Calculated properties

Compound & Space group & Functional & Average electron effective mass [m₀] \\
\hline
ZrLi$_{2}$K$_{2}$Se$_{4}$ & C222, no. 21 & r²SCAN & 1.17 \\